Calculated properties

Calculations on Hf2Ga2N (space group P1) with r²SCAN yield a volume of 15 Å3/atom.

With r²SCAN, we obtain for RbMgNbO4 (space group Pna21) a volume of 19 Å3/atom.

With r2SCAN+rVV10, we obtain for Mg5Be7As8 (space group Pm) a volume of 16 Å3/atom.

Calculations on Rb2BeC17 (space group P-62m) with r2SCAN+rVV10 yield a volume of 14 Å3/atom.

With r²SCAN, we obtain for B3 Fe1 (space group P2$_1$/m, No. 11) a volume of 7 Å3/atom.

With r2SCAN+rVV10, we obtain for Sc2 Se5 Si1 (space group C2/m, No. 12) a volume of 24 Å3/atom.

With r2SCAN+rVV10, we obtain for In2 Mo1 Ru1 Se6 (space group P1, No. 1) (spin polarisation off) a volume of 24 Å3/atom.

With r2SCAN+rVV10, we obtain for Al1 S3 Se1 V1 (space group P3m1, No. 156) a volume of 19 Å3/atom.

Calculations on N2 O1 Sr4 (space group P2/m, No. 10) with r²SCAN yield a volume of 23 Å3/atom.

With PBEsol, we obtain for Co1 Mg1 Pd5 V1 (space group P4/mmm, No. 123) a volume of 14 Å3/atom.

With r2SCAN+U, we obtain for Cd1 Fe4 O12 V2 (space group P1, No. 1) a volume of 12 Å3/atom.

With r²SCAN, we obtain for Ge9 La15 O1 (space group P6$_3$mc, No. 186) a volume of 29 Å3/atom.